- orthorhombic KTl4Br5 [Immm, No. 71], bromine-site selenium (site 1 of 3), sublattice concentration 1/15: r2SCAN computed largest Eg near the Fermi energy 2.421 eV, computed gap between the highest occupied and lowest unoccupied levels 0.000 eV
- rhombohedral Ba2AuO2Cl [R-3m, No. 166], chlorine-site selenium, sublattice concentration 1/7: HSE06 computed largest Eg near the Fermi energy 3.294 eV, total spin moment per cell 1 μ_B